Calculated properties

According to HISS, tetragonal AgCu₄Al₂ (1 0 0) (#139) (4.5 Å thick layer) has a WF of 4.19 eV.

At the MS0 level, a neutral missing O atom (v_O) (next to 1 In and 1 Ti) in trigonal Ba₃Ti₂InO₉ (#164) (periodic cell with 30 atoms) shows a total spin magnetic moment of the cell of 0.000 μ_B and a maximum local spin moment of 0.000 μ_B.

At the HSE level, the (110) surface of ScAlN2 (P4/nmm) (10.8 Å film) shows an average nearest-neighbor distance of 2.012 Å, a film thickness (nucleus to nucleus) of 8.778 Å and a minimum distance between any two atoms of 1.897 Å.

According to vdW-DF, tetragonal La₅Cu₄Zn (1 0 1) (#123) (10.6 Å thick layer) (remark: doubtful: it includes the strain energy of another functional's geometry) has a specific surface energy of 1.26 J/m².

At the HSE level, orthorhombic WTiO₄ (1 1 0) (#26) (7.2 Å thick layer) (remark: doubtful: this k-mesh is coarse for a metal) shows an E_vac − E_CBM of 3.97 eV.

According to HSE, monoclinic Ca₂Cr₃O₈ (1 1 0) (#12) (5.1 Å thick layer) has a net spin moment of 0.46 μ_B/atom.

According to DFT-LDA, the (110) surface of NbW (P4/nmm) (11.2 Å film) has a WF of 4.17 eV.

At the WC level, an In-on-Hg substitution (In_Hg) in monoclinic Ag₂HgSnS₂Te₂ (#5) (substituted fraction x = 1/4) (remark: doubtful: it includes the strain energy of another functional's geometry) shows a substitution energy E_sub of -0.25 eV.